Computed values

SiFI on the Mo/Si-terminated (110) surface of tetragonal MoSi₂ by rev-vdW-DF2 (remark: this method missed its lab check; some starts fell apart, so it may be short-lived) -> formation energy w.r.t. HF(g) + SiH₄(g) + HI(g) + H₂(g) -3.23 eV
F-terminated β-Ga₂O₃(010) (11.6 F/nm²), ligand transfer F* + SiH2Cl2 → Cl* + SiH2FCl, which hands Cl to a top Ga atom (originally bonded to 3 F and 2 O), 1.37 nm² cell by ωB97M-V//r2SCAN+rVV10 (remark: r2SCAN+rVV10 missed its lab check on barriers; a lower path may exist; a more strongly bound state lies off this path; the ligand ends on another atom; the surface is metastable, as it has a lower form) -> overall barrier height with desorption, max(Ej − Ei) for state j after state i 0.15 eV
Ga dangling bond with N_3 back-bonding and an added O, near the Al₂SiO₅-on-GaN(0001) interface, 0.8 Å into the GaN from interface 1, the Ga face, (0001), of GaN against Al2SiO5 by HSE06 hybrid DFT (remark: one site in one model; the site was built around H, so may be tight; a lower structure may be missing; the passivant also bonds to other atoms; includes a wider rearrangement of the stack; not checked against measurements) -> binding energy of O relative to a free O atom (positive if bound), charge state 0 before and after binding 4.79 eV, binding energy of O relative to a free O atom (positive if bound), charge state -1 before and after binding 7.65 eV, energy gain on capture of a neutral O atom from vacuum (Fermi level at the centre of the GaN gap, positive if exothermic) 4.42 eV, binding energy relative to an isolated O atom with the Fermi level at the conduction band minimum of GaN (positive = bound) 7.33 eV
hexagonal GaN, Sn-on-Ga substitution neighboring a Mn-on-Ga substitution, charge +1, spin 2, about C1 symmetry, nucleus: Ga with 4 N at 1.92 to 1.96 Å, 3.26 Å from the atom with the most spin by PBEsol on HSE06 geometries (remark: the isotropic part lacks core polarization) -> isotropic hyperfine parameter a(⁶⁹Ga) 23.5 MHz, axial hyperfine coupling constant b of ⁶⁹Ga (with A∥ = a + 2b) 1.26 MHz
a-InZnO (In:Zn = 1:3), O atom (bonded to 1 In and 3 Zn; 3.04 Å from the defect) at an O vacancy with one H 3.0 Å away (charge -1; as H on metal; the missing O was bonded to 1 In and 3 Zn; the metals nearest to the vacant site are Zn at 1.4 Å, Zn at 1.5 Å, In at 2.1 Å, Zn at 2.5 Å and Zn at 3.2 Å) by r2SCAN meta-GGA (remark: not checked against measurements; a learned potential made the glass; it may ionize in a larger cell; metals trap two of the electrons, and in HSE06 such forms are almost never as stable as charge +1; without the cell's charged background, about 0.2 eV higher per unit of positive charge; with the core hole its sign may differ) -> O 1s XPS binding energy shift (initial-state approximation) referenced to the mean of all O sites in the defect-free film -0.17 eV, O 1s binding energy shift in the initial-state approximation, relative to the same atom without the defect -0.15 eV
monoclinic HfO2 (P21/c), N on O's site next to Ta on Hf's site, charge +1, spin 1/2, on the O site with 3 Hf at a mean 2.08 Å, about C1 symmetry, nucleus: Hf with 6 O at 2.03 to 2.24 Å and 1 N at 2.22 Å, 2.22 Å from the atom with the most spin by r2SCAN on HSE06 geometries (remark: this charge is never the stable one) -> Voronoi spin population of the atom -0.008 electrons
hydrogenated amorphous Si network (H₁₂Si₁₀₈) in which 10% of the atoms are H, one CH4 molecule, at one cell's bottleneck, in a ring of 10 Si atoms, centred 2.05 Å from the nearest atom of the undisturbed glass, closest contact H to Si 1.78 Å, at the transition state by r2SCAN+rVV10 (remark: a learned potential made the glass; bonds of the glass change; a lower path may be missing) -> ω_harm of the guest (13th highest mode, fixed host) 380 cm^-1, ω_harm of the guest (14th highest mode, fixed host) 320 cm^-1
P in-diffusion at Si/Ti-terminated Ti₅Si₃(0001), 2.1 P atoms/nm², from its most stable site up to 2.15 Å deep to that 2.15 to 4.3 Å deep by BEEF-vdW on rescaled rev-vdW-DF2 geometries (remark: not checked against measurements) -> overall energy barrier without zero-point correction 3.44 eV
reaction Rh(C2H4)2(Cp)* → Rh(cyclo[CCHCHCHCH])(C2H4)2* + H* on Rh(211) precovered with 11.2 H per nm², 1.78 nm² cell by RPBE//rev-vdW-DF2 (remark: an adsorbate's ring lies on the surface, and has nearly left its metal; an adsorbed state may be short-lived; the reactant is unbound in this method, so this means little) -> forward activation barrier from the adsorbed reactant 0.85 eV
amorphous SiO₂ with 4.1 OH/nm², reaction O-H* + O-SiMe2Cl* → (O)2SiMe2* + HCl (later ligand exchange; following O-H* + SiMe2Cl2 → O-SiMe2Cl* + HCl; the grafted Si is bonded to one O of the surface), 1.45 nm² cell by r2SCAN+rVV10 (remark: one patch of a glass that a learned potential made) -> ΔZPE‡ 0.00 eV, ZPE correction to the reaction energy, with separated products as the final state -0.11 eV
orthorhombic Cu-Sn compound Cu₃Sn (Pmmn, orthorhombic), (010) surface plane, D0a structure, axes b < c < a, 17.1 Å slab, relaxed in the 1×1 cell, cut between atomic planes 2.14 Å apart, with Cu and Sn outermost on both sides, for the Cu atom 0.33 Å below the outermost atom by r2SCAN meta-GGA -> z − z_bulk (z along the outward surface normal) -0.06 Å, in-plane displacement from the bulk position 0.03 Å, net Bader charge -0.06 e, nearest-neighbor Cu-Cu distance 2.559 Å
a-InGaO (In:Ga = 1:2), Ga atom (bonded to 5 O; 3.83 Å from the defect) at an O vacancy with one H 2.3 Å away (charge -1; as H on metal; the missing O was bonded to 1 In and 3 Ga; the metals nearest to the vacant site are Ga at 1.6 Å, Ga at 1.7 Å, Ga at 2.3 Å, In at 2.7 Å and Ga at 3.3 Å) by HSE06 on r2SCAN geometries (remark: such values missed their lab check; a learned potential made the glass; metals trap two of the electrons, and in HSE06 such forms are almost never as stable as charge +1; the sign means little, as η is near 1) -> ⁷¹Ga quadrupole coupling constant (C_Q) -17.0 MHz
BAs (F-43m) with Si on 6.25% of the B sites (2.3×10²¹ cm⁻³), periodic array of neutral dopants, at the undoped r2SCAN lattice, no spin-orbit coupling by HSE06 on r2SCAN geometries (remark: not checked against measurements) -> EF − EC (rigid-band approximation, undoped host at the same electron concentration) 0.450 eV, Fermi-level DOS of the undoped crystal in the rigid-band approximation (RBA) at the same electron density n 9.2e+21 per eV per cm³
pre-reaction complex of the gas-phase protolysis W(CH₃)₆ + N₂H₄ → W(NH₂NH)(CH₃)₅ + CH₄, singlet by ωB97X-D3(BJ) -> H–C distance (bond formed in the reaction) 2.44 Å, Mayer bond order of the H–C bond formed in the reaction 0.00
Y/P co-substituted HfO₂ (monoclinic, P21/c) with cation fractions of 6.25% and 6.25%, respectively, stress-free, one quasi-random Hf28Y2P2O64 cell by HSE06 on r2SCAN+rVV10 geometries (remark: not checked against measurements) -> theoretical band gap Eg (counting any defect levels) 5.51 eV
amorphous SiO2 between Mo(110) electrodes with 1.8 more O per nm², Si atom (bonded to 3 O at 1.64 to 1.70 Å and 1 N at 1.74 Å; bonded to the added N; 3.0 Å into the amorphous SiO2 from the electrode's outer plane) at N on O's site (1.5 Å outside the electrode's outer plane) in a stack by PBEsol ΔSCF on r2SCAN geometries (remark: atoms' shifts narrowly missed their lab check; one small model of the interface; the stack has a lower, rebuilt form; the shift's zero is unsure by a few tenths of an eV; the frozen core made Si's shifts 12% too large in test molecules) -> Si 2p binding energy shift with respect to the average in defect-free amorphous SiO₂ at 3–5.5 Å from the metal -1.04 eV, Si 2p binding energy shift due to initial-state effects, taking as reference the mean line 3 to 5.5 Å from the metal in the defect-free amorphous SiO₂ layer -0.21 eV, final-state (screening) contribution to the Si 2p binding-energy shift with respect to the mean peak position 3–5.5 Å from the metal in amorphous SiO₂ without the defect -0.83 eV